adsorbate-free Mo (110) facet, surface Mo atom (bonded to 10 Mo, and to O of the adsorbate; 0.1 Å above the adsorbate-free surface's top heavy atom; one of 2 alike) beside intact adsorbed MeCHO, coverage = 0.89/nm2 by RPBE ΔSCF on r2SCAN+rVV10 geometries -> molybdenum 3d5/2 electron binding energy below the Fermi level after calibration against a single experimental peak 227.84 eV, Mo 3d5/2 CLS relative to the substrate component -0.06 eV
m-HfO2(010) between two Mo(110) contacts (5.6 extra O/nm²), Mo atom (bonded to 2 O at 2.16 to 2.47 Å and 9 Mo at 2.60 to 3.17 Å; in the electrode's outer plane) in a stack by LAK ΔSCF on r2SCAN geometries (remark: atoms' shifts narrowly missed their lab check; one small model of the interface) -> Mo 3d5/2 CEBE (zero at EF, scale calibrated to one measured line) 228.12 eV, Mo 3d core-level shift relative to the mean binding energy inside the electrode -0.07 eV
non-crystalline HfO2 carrying 6.7 fluorine atoms per nm² of surface, Mo atom (in ClMoO2; bonded to 2 O and Cl, and to O of the surface) of reacted MoO2Cl2 (split into ClMoO2 (on Hf and O) and Cl (on Hf)), coverage = 0.84/nm2 by PBEsol ΔSCF on r2SCAN+rVV10 geometries (remark: its lab check passed, but had no case like this; one small patch, and a learned potential made the glass; the surface is metastable, as it has a lower form; its calibration, in a metal, may not carry over; other products may be lower; less sure, as electrons probably drifted into a level that the hole pulls down; functionals disagree widely; less sure for a transition metal in a compound) -> binding energy Eb of the molybdenum 3d5/2 level with respect to the vacuum level of the surface without adsorbates (calibrated to one measured line) 237.94 eV